bare a-HfO₂, reaction Hf(CF3COO)* + CF3COOH(g) → Hf(CF3COO)2* + H* (on O) at a top Hf atom (originally bonded to 5 O), 1.19 nm^2 surface supercell by RPBE//r2SCAN+rVV10 (remark: not checked against measurements; a state may be metastable; one patch of a glass that a learned potential made) -> ΔE_rxn for the ligand-uptake step -0.68 eV